Simulation summary

r2SCAN+rVV10 predicts that polar Pca2₁ HfO2 containing Mg on 3.12% of cation sites together with compensating O-site vacancies on 1.56% of O sites (film orientation (111), biaxial strain -2%, one Hf31MgO63 SQS, switching path: uniform, via Pbcm, oxygen through the cation planes) (remark: this method missed its lab check; real films switch at far lower fields) has an ideal coercive field from the steepest point of the switching energy profile, forward of 16.5 MV/cm and an intrinsic coercive field from the maximum slope of the switching path, backward of 17.1 MV/cm.
r2SCAN+rVV10 gives Ge-doped, O-deficient polar orthorhombic Pca2_1 ZrO2 with Ge on 6.25% of cation sites and uncompensated vacancies on 3.12% of O sites (stress-free cell, one SQS of composition Zr30Ge2O62, uniform +P to -P reversal, polar ↔ spacer layers) (remark: this method missed its lab check; real films switch at far lower fields) an ideal coercive field from the steepest point of the switching energy profile, forward of 12.5 MV/cm and an intrinsic coercive field from the maximum slope of the switching path, backward of 3.3 MV/cm.